Calculated properties

Calculations on the reaction Ge-S + H2 → Ge-H + H-S of one molecule with one Ge-S bond in amorphous GeS2 (at one 2.14 Å bond picked for a low product, with the attacked Ge bonded to 3 S, and the leaving S to 2 Ge at an angle of 104° to the bond) with r2SCAN+rVV10 (remark: this method missed its lab check on reaction energies; a learned potential made the glass; the attacked bond doesn't fully break) yield a reaction energy (from the free gas and the empty glass, negative if favourable) of -0.63 eV. Calculations on the elementary step SiHF3* + * → SiF3* + H* on Rh(100) with RPBE//rev-vdW-DF2 (remark: not checked against measurements) yield a reaction energy (each species adsorbed separately) of -1.08 eV. Calculations on the reaction C=C + NH3 → C(NH2)-CH of one molecule with one C=C bond in a-C:H network whose H atomic fraction is 36% (represented by C96H54) (at one 1.34 Å bond picked as typical, with the attacked C bonded to 1 H and 2 C, and the double bond's other C to 3 C at angles of 117° and 126° to the bond) with r2SCAN on r2SCAN+rVV10 geometries (remark: the same calculation in r2SCAN+rVV10 missed its lab check on reaction energies; the glass is a bond-switching model) yield a reaction energy (from the free gas and the empty glass, negative if favourable) of 1.57 eV. With r2SCAN+rVV10, we obtain for the reaction O-AlEt2* + N2H4 → O-AlEt(NHNH2)* + C2H6 (co-reactant's ligand exchange; following O-H* + AlEt3 → O-AlEt2* + C2H6; the grafted Al is bonded to one O and one OH of the surface) on (101)-oriented alpha-cristobalite SiO2 with a silanol number of 4.9 OH/nm2 (all single silanols) (calculated in a cell of 1.63 square nanometers) (remark: not checked against measurements) a reaction energy (from the separated reactants to the separated products) of -0.60 eV, a reaction energy (from the separated reactants to the separated products, at the best site found) of -1.61 eV, a reaction energy (from the separated reactants to the adsorbed products, before desorption) of -0.94 eV and a desorption energy of the gaseous product of 0.34 eV.